Simulation summary

- TaTi (Pm-3m): DFT (PBEsol) formation energy from the elements 0.1 eV/atom
- Nb2S3Se (P3m1): DFT (LDA) (remark: doubtful: it includes the strain energy of another functional's geometry) formation energy from the elements -1.1 eV/atom
- Co₂GeLuSi (I4mm): MACE-MPA-0 (machine-learned potential) formation energy from the elements -0.7 eV/atom
- L12 AuNi₃: PET-OMat-S (machine-learned potential) formation energy from the elements 0.1 eV/atom